Simulation summary

We ran HSE06 hybrid DFT on a neutral vacancy on the Ti sublattice (V_Ti) (site 2 of 6) in Ti4O (No. 47) (supercell of 30 atoms, under titanium-rich conditions) (remark: doubtful: it includes the strain energy of another functional's geometry) and found that its formation energy is 4.04 eV.
When a neutral vacancy on the Si sublattice (V_Si) (site 2 of 3) in AgAu3La2Si4 (No. 115) (30-atom supercell, elemental reference states) is calculated with r2SCAN meta-GGA, the formation energy is -0.01 eV.
We ran rev-vdW-DF2 on a neutral Cu interstitial (Cu_i) in Zn7Se6Te (No. 44) (28-atom supercell, elemental reference states) (remark: doubtful: it includes the strain energy of another functional's geometry) and found that its formation energy is 2.37 eV.
When a neutral vacancy on the Mo sublattice (V_Mo) in AlPd6Mo (No. 123) (32-atom supercell, elemental reference states) is calculated with r2SCAN meta-GGA (remark: doubtful: it includes the strain energy of another functional's geometry), the formation energy is -0.06 eV.
When a neutral vacancy on the Cd sublattice (V_Cd) in Bi2CdK4 (No. 166) (28-atom supercell, elemental reference states) is calculated with HSE06 hybrid DFT (remark: doubtful: it includes the strain energy of another functional's geometry), the formation energy is 1.16 eV.
When a neutral Pd antisite on the S site (Pd_S) in PdPS (No. 198) (24-atom supercell, elemental reference states) is calculated with DFT (PBEsol), the formation energy is 1.51 eV.
When a neutral S vacancy (site 3 of 4) in Mg2Zn3S4Se (Cm) (30-atom cell, from the pure elements) is calculated with HSE06 hybrid DFT, the formation energy is 4.05 eV.
When a neutral La antisite on the Y site (La_Y) in Sn3Y2La3 (No. 193) (32-atom supercell, elemental reference states) is calculated with MACE-MPA-0 (machine-learned potential), the formation energy is 0.15 eV.
We ran r2SCAN meta-GGA on a neutral Ge-on-Si antisite (next to 3 Ge and 1 Sn) in Si2GeSn (P1) (32-atom cell, from the pure elements) and found that its formation energy is -0.11 eV.
We ran HSE06 hybrid DFT on a neutral vacancy on the In sublattice (V_In) (site 3 of 4) in In8Ag4Eu (No. 12) (26-atom supercell, elemental reference states) (remark: doubtful: it includes the strain energy of another functional's geometry) and found that its formation energy is -0.03 eV.
When a neutral C interstitial in SrMoNiP2 (I-4m2) (25-atom cell, from the pure elements) is calculated with optB88-vdW (remark: doubtful: it includes the strain energy of another functional's geometry), the formation energy is 1.03 eV.
When a neutral vacancy on the Tc sublattice (V_Tc) (6-fold site) in C14 Laves phase Tc2Sc (No. 194) (supercell of 36 atoms, under scandium-rich conditions) is calculated with r2SCAN meta-GGA, the formation energy is 2.32 eV.
We ran HSE06+D3(BJ) on a neutral vacancy on the S sublattice (V_S) in AlPS2Se2 (No. 16) (24-atom supercell, elemental reference states) (remark: doubtful: it includes the strain energy of another functional's geometry) and found that its formation energy is 2.32 eV.
When the neutral Cu self-interstitial (Cu_i) in CuSbSnS4 (No. 74) (28-atom supercell, elemental reference states) is calculated with DFT (PBEsol), the formation energy is 0.34 eV.
When a neutral O vacancy (site 5 of 5) in Fe2B2O5 (P-1) (36-atom cell, from the pure elements) is calculated with DFT (PBEsol), the formation energy is 5.43 eV.
We ran DFT (PBEsol) on a neutral vacancy on the Sb sublattice (V_Sb) (next to 10 Ti) in CuTi10Sb5 (No. 5) (32-atom supercell, elemental reference states) and found that its formation energy is 4.11 eV.